{"compound": "ScCaSe2(10-10)", "space_group": "R-3m", "system": "4.5 Å thick film", "method": "r2SCAN", "vacuum work function [eV]": 3.0}